{"formula": "gas-phase silylation Cu(iPr-amd) + SiH2Cl2 → Cu(SiHCl2) + HiPr-amd", "case": "HiPr-amd: N,N'-diisopropylacetamidine, iPr-amd: N,N'-diisopropylacetamidinate", "xc": "PBE0-D3(BJ)//ωB97X-D3(BJ)", "remark": "not checked against measurements; the saddle lies below the separated products", "activation enthalpy at 298 K relative to the separated reactants on the singlet surface [kJ/mol]": -48.1}
{"formula": "the gas-phase protolysis Ru(CH3)Cp(CO)2 + HCl → Ru(CH3)Cl(CO)2 + CpH", "xc": "PW6B95-D3(BJ)//ωB97X-D3(BJ) (ωB97X-V for some structures)", "remark": "the same calculation in ωB97M-V missed its lab check on activation energies; part of the path wasn't followed, so the barrier may be higher", "activation enthalpy at 298 K relative to the separated reactants on the singlet surface [kJ/mol]": 122.6}
{"formula": "ligand-exchange reaction SiH2Cl2 + Si(CH3)3[N(CH3)2] → SiHCl2N(CH3)2 + SiH(CH3)3 in the gas phase", "xc": "r2SCAN-D4//ωB97X-D3(BJ)", "remark": "not checked against measurements; part of the path wasn't followed, so the barrier may be higher", "activation enthalpy at 298 K relative to the separated reactants on the singlet surface [kJ/mol]": 84.9}
{"formula": "insertion reaction SiHCl3 + SiHCl → SiH2ClSiCl3 in the gas phase", "xc": "ωB97M-V//ωB97X-D3(BJ)", "remark": "this method missed its lab check on activation energies", "activation enthalpy at 298 K relative to the separated reactants on the singlet surface [kJ/mol]": 14.6}
{"formula": "gas-phase protolysis SiH3N(CH3)2 + HN(CH3)2 → SiH2(N(CH3)2)2 + H2", "xc": "CCSD(T)//ωB97X-D3(BJ)", "remark": "the same calculation in ωB97M-V missed its lab check on activation energies", "activation enthalpy at 298 K relative to the separated reactants on the singlet surface [kJ/mol]": 122.9}
{"formula": "gas-phase protolysis of bis(ethylene)(cyclopentadienyl)rhodium(I) with CH3SH to Rh(C2H4)2(CH3S) + CpH", "xc": "PW6B95-D3(BJ)//ωB97X-D3(BJ)", "remark": "the same calculation in ωB97M-V missed its lab check on activation energies; the saddle lies below the separated products; part of the path wasn't followed, so the barrier may be higher", "activation enthalpy at 298 K relative to the separated reactants on the singlet surface [kJ/mol]": 98.3}
{"formula": "gas-phase reaction Cu[MeC(NMe)2] + CH3 → Cu(CH3NC(CH2)NCH3) + CH4", "case": "Me-amd: N,N'-dimethylacetamidinate", "xc": "PBE0-D3(BJ)//ωB97X-D3(BJ)", "remark": "the same calculation in ωB97M-V missed its lab check on activation energies", "activation enthalpy ΔH‡ at 298 K for the doublet pathway from isolated reactants [kJ/mol]": 27.1}
{"formula": "gas-phase abstraction MoCp2Cl2 + CH3 → MoCp2Cl + CH3Cl", "xc": "ωB97M-V//ωB97X-D3(BJ)", "remark": "this method missed its lab check on activation energies", "activation enthalpy ΔH‡ at 298 K for the doublet pathway from isolated reactants [kJ/mol]": 50.4}
{"formula": "the gas-phase protolysis GaHF2 + H2 → GaH2F + HF", "xc": "ωB97M-V//ωB97X-D3(BJ)", "remark": "this method missed its lab check on activation energies", "activation enthalpy at 298 K relative to the separated reactants on the singlet surface [kJ/mol]": 102.2}
{"formula": "gas-phase protolysis Pt(CH3)CpF2 + HF → PtCpF3 + CH4", "xc": "PBE0-D3(BJ)//ωB97X-D3(BJ)", "remark": "the same calculation in ωB97M-V missed its lab check on activation energies", "activation enthalpy at 298 K relative to the separated reactants on the singlet surface [kJ/mol]": 210.2}